{"formula": "Sr2CaSnSe4", "sg": "P2/m", "xc": "r²SCAN+rVV10 and r²SCAN", "vibrational frequency with the highest IR intensity [cm-1]": 131, "integrated molar absorption coefficient of the strongest IR band [km/mol]": 380, "total intensity of the IR-active modes [km/mol]": 2281, "highest polar LO phonon frequency [cm-1]": 227}
{"formula": "Ca2MnSbO6", "sg": "P-1", "xc": "r²SCAN+U and HSE06", "vibrational frequency with the highest IR intensity [cm-1]": 628, "integrated molar absorption coefficient of the strongest IR band [km/mol]": 1130, "total intensity of the IR-active modes [km/mol]": 8510, "highest polar LO phonon frequency [cm-1]": 771}
{"formula": "CuDy3Se7Si", "sg": "P6_3, No. 173", "xc": "r2SCAN meta-GGA", "vibrational frequency with the highest IR intensity [cm-1]": 167, "integrated molar absorption coefficient of the strongest IR band [km/mol]": 719, "total intensity of the IR-active modes [km/mol]": 2951, "highest polar LO phonon frequency [cm-1]": 450}
{"formula": "Ba2GaS5Y", "sg": "Cmc2_1, No. 36", "xc": "r²SCAN+rVV10 and r²SCAN", "vibrational frequency with the highest IR intensity [cm-1]": 195, "integrated molar absorption coefficient of the strongest IR band [km/mol]": 522, "total intensity of the IR-active modes [km/mol]": 3449, "highest polar LO phonon frequency [cm-1]": 395}
{"formula": "Na2Se3Zr", "sg": "C2/m, No. 12", "xc": "r2SCAN meta-GGA", "vibrational frequency with the highest IR intensity [cm-1]": 142, "integrated molar absorption coefficient of the strongest IR band [km/mol]": 592, "total intensity of the IR-active modes [km/mol]": 2185, "highest polar LO phonon frequency [cm-1]": 260}
{"formula": "Al2Ca2O9Sn2", "sg": "Pbcn, No. 60", "xc": "r2SCAN meta-GGA", "vibrational frequency with the highest IR intensity [cm-1]": 550, "integrated molar absorption coefficient of the strongest IR band [km/mol]": 845, "total intensity of the IR-active modes [km/mol]": 10106, "highest polar LO phonon frequency [cm-1]": 908}
{"formula": "ZnBeSe2", "sg": "I-42d", "xc": "r2SCAN meta-GGA", "vibrational frequency with the highest IR intensity [cm-1]": 483, "integrated molar absorption coefficient of the strongest IR band [km/mol]": 607, "total intensity of the IR-active modes [km/mol]": 1380, "highest polar LO phonon frequency [cm-1]": 519}
{"formula": "LiTaO2", "sg": "P63/mmc", "xc": "r2SCAN meta-GGA", "vibrational frequency with the highest IR intensity [cm-1]": 417, "integrated molar absorption coefficient of the strongest IR band [km/mol]": 1285, "total intensity of the IR-active modes [km/mol]": 2226, "highest polar LO phonon frequency [cm-1]": 720}
{"formula": "FeF3", "sg": "Pm-3m", "xc": "r²SCAN+U and HSE06", "vibrational frequency with the highest IR intensity [cm-1]": 521, "integrated molar absorption coefficient of the strongest IR band [km/mol]": 1385, "total intensity of the IR-active modes [km/mol]": 1959, "highest polar LO phonon frequency [cm-1]": 685}
{"formula": "Lu2O5Zr", "sg": "Cmcm, No. 63", "xc": "r2SCAN meta-GGA", "vibrational frequency with the highest IR intensity [cm-1]": 407, "integrated molar absorption coefficient of the strongest IR band [km/mol]": 2135, "total intensity of the IR-active modes [km/mol]": 7404, "highest polar LO phonon frequency [cm-1]": 775}
{"formula": "Cl2HgO2Pb2", "sg": "C2/m, No. 12", "xc": "r²SCAN+rVV10 and r²SCAN", "vibrational frequency with the highest IR intensity [cm-1]": 284, "integrated molar absorption coefficient of the strongest IR band [km/mol]": 737, "total intensity of the IR-active modes [km/mol]": 3112, "highest polar LO phonon frequency [cm-1]": 604}
{"formula": "high-temperature hexagonal Al2BaO4", "xc": "r2SCAN meta-GGA", "vibrational frequency with the highest IR intensity [cm-1]": 842, "integrated molar absorption coefficient of the strongest IR band [km/mol]": 1364, "total intensity of the IR-active modes [km/mol]": 4232, "highest polar LO phonon frequency [cm-1]": 980}
{"formula": "Cd4Te2SeS", "sg": "I-42m", "xc": "r²SCAN+rVV10 and r²SCAN", "vibrational frequency with the highest IR intensity [cm-1]": 254, "integrated molar absorption coefficient of the strongest IR band [km/mol]": 442, "total intensity of the IR-active modes [km/mol]": 1541, "highest polar LO phonon frequency [cm-1]": 270}
{"formula": "Co(NH3)2Cl2", "sg": "C2/m", "xc": "r²SCAN+U+rVV10 and HSE06", "vibrational frequency with the highest IR intensity [cm-1]": 1254, "integrated molar absorption coefficient of the strongest IR band [km/mol]": 572, "total intensity of the IR-active modes [km/mol]": 2952, "highest polar LO phonon frequency [cm-1]": 3524}
{"formula": "PdRb2Se2", "sg": "Immm, No. 71", "xc": "r²SCAN+rVV10 and r²SCAN", "vibrational frequency with the highest IR intensity [cm-1]": 227, "integrated molar absorption coefficient of the strongest IR band [km/mol]": 195, "total intensity of the IR-active modes [km/mol]": 375, "highest polar LO phonon frequency [cm-1]": 244}
{"formula": "O6Sc3Y", "sg": "Ia-3, No. 206", "xc": "r2SCAN meta-GGA", "vibrational frequency with the highest IR intensity [cm-1]": 399, "integrated molar absorption coefficient of the strongest IR band [km/mol]": 2525, "total intensity of the IR-active modes [km/mol]": 10279, "highest polar LO phonon frequency [cm-1]": 702}
{"formula": "Ba3O7Sn2", "sg": "I4/mmm, No. 139", "xc": "r2SCAN meta-GGA", "vibrational frequency with the highest IR intensity [cm-1]": 255, "integrated molar absorption coefficient of the strongest IR band [km/mol]": 2838, "total intensity of the IR-active modes [km/mol]": 9065, "highest polar LO phonon frequency [cm-1]": 687}
{"formula": "Ca2CuO8Rh3", "sg": "Cm, No. 8", "xc": "PBEsol+U", "vibrational frequency with the highest IR intensity [cm-1]": 581, "integrated molar absorption coefficient of the strongest IR band [km/mol]": 1553, "total intensity of the IR-active modes [km/mol]": 7860, "highest polar LO phonon frequency [cm-1]": 640}
{"formula": "BLa3O3S3", "sg": "P-1, No. 2", "xc": "r2SCAN meta-GGA", "vibrational frequency with the highest IR intensity [cm-1]": 1274, "integrated molar absorption coefficient of the strongest IR band [km/mol]": 1880, "total intensity of the IR-active modes [km/mol]": 7992, "highest polar LO phonon frequency [cm-1]": 1312}
{"formula": "CuLiO", "sg": "I4/mmm, No. 139", "xc": "r2SCAN meta-GGA", "vibrational frequency with the highest IR intensity [cm-1]": 588, "integrated molar absorption coefficient of the strongest IR band [km/mol]": 524, "total intensity of the IR-active modes [km/mol]": 1102, "highest polar LO phonon frequency [cm-1]": 654}
{"formula": "MoS6Se2W3", "sg": "P-6m2, No. 187", "xc": "r²SCAN+rVV10 and r²SCAN", "vibrational frequency with the highest IR intensity [cm-1]": 379, "integrated molar absorption coefficient of the strongest IR band [km/mol]": 35.6, "total intensity of the IR-active modes [km/mol]": 95.2, "highest polar LO phonon frequency [cm-1]": 468}
{"formula": "pyrochroite H2MnO2", "xc": "r²SCAN+U+rVV10 and HSE06", "vibrational frequency with the highest IR intensity [cm-1]": 416, "integrated molar absorption coefficient of the strongest IR band [km/mol]": 936, "total intensity of the IR-active modes [km/mol]": 2111, "highest polar LO phonon frequency [cm-1]": 3782}
{"formula": "MnSeO3", "sg": "P21/c", "xc": "r²SCAN+U and HSE06", "vibrational frequency with the highest IR intensity [cm-1]": 650, "integrated molar absorption coefficient of the strongest IR band [km/mol]": 515, "total intensity of the IR-active modes [km/mol]": 2666, "highest polar LO phonon frequency [cm-1]": 851}
{"formula": "Cu2MgS4Ti", "sg": "I-42m, No. 121", "xc": "r2SCAN meta-GGA", "vibrational frequency with the highest IR intensity [cm-1]": 413, "integrated molar absorption coefficient of the strongest IR band [km/mol]": 1082, "total intensity of the IR-active modes [km/mol]": 3194, "highest polar LO phonon frequency [cm-1]": 454}
{"formula": "CoSb2O3Br2", "sg": "P-1", "xc": "r²SCAN+U+rVV10 and HSE06", "vibrational frequency with the highest IR intensity [cm-1]": 569, "integrated molar absorption coefficient of the strongest IR band [km/mol]": 842, "total intensity of the IR-active modes [km/mol]": 4073, "highest polar LO phonon frequency [cm-1]": 679}
{"formula": "Li2MnS4Sn", "sg": "Pc, No. 7", "xc": "r²SCAN and HSE06", "vibrational frequency with the highest IR intensity [cm-1]": 340, "integrated molar absorption coefficient of the strongest IR band [km/mol]": 381, "total intensity of the IR-active modes [km/mol]": 2562, "highest polar LO phonon frequency [cm-1]": 416}
{"formula": "SmSnF7", "sg": "P21/c", "xc": "r2SCAN meta-GGA", "vibrational frequency with the highest IR intensity [cm-1]": 562, "integrated molar absorption coefficient of the strongest IR band [km/mol]": 422, "total intensity of the IR-active modes [km/mol]": 2423, "highest polar LO phonon frequency [cm-1]": 647}
{"formula": "orthorhombic FeO3Y", "sg": "Pnma, No. 62", "xc": "r²SCAN+U and HSE06", "vibrational frequency with the highest IR intensity [cm-1]": 318, "integrated molar absorption coefficient of the strongest IR band [km/mol]": 906, "total intensity of the IR-active modes [km/mol]": 5148, "highest polar LO phonon frequency [cm-1]": 673}
{"formula": "Mg2O8V3", "sg": "C2/m, No. 12", "xc": "r²SCAN+U and HSE06", "vibrational frequency with the highest IR intensity [cm-1]": 299, "integrated molar absorption coefficient of the strongest IR band [km/mol]": 2428, "total intensity of the IR-active modes [km/mol]": 14678, "highest polar LO phonon frequency [cm-1]": 853}
{"formula": "AuIrS2", "sg": "R-3m, No. 166", "xc": "r2SCAN meta-GGA", "vibrational frequency with the highest IR intensity [cm-1]": 409, "integrated molar absorption coefficient of the strongest IR band [km/mol]": 16.3, "total intensity of the IR-active modes [km/mol]": 31.2, "highest polar LO phonon frequency [cm-1]": 410}
{"formula": "La4O7Rh", "sg": "C2/m, No. 12", "xc": "PBEsol+U", "vibrational frequency with the highest IR intensity [cm-1]": 270, "integrated molar absorption coefficient of the strongest IR band [km/mol]": 2243, "total intensity of the IR-active modes [km/mol]": 11978, "highest polar LO phonon frequency [cm-1]": 654}
{"formula": "MoSeTe3W", "sg": "P-6m2, No. 187", "xc": "r²SCAN+rVV10 and r²SCAN", "vibrational frequency with the highest IR intensity [cm-1]": 241, "integrated molar absorption coefficient of the strongest IR band [km/mol]": 284, "total intensity of the IR-active modes [km/mol]": 382, "highest polar LO phonon frequency [cm-1]": 296}